Computed values

With HSE06, we obtain for O8 Rb1 S2 Sc1 (space group P-3m1, no. 164) a calculated band-gap energy of 6.22 eV.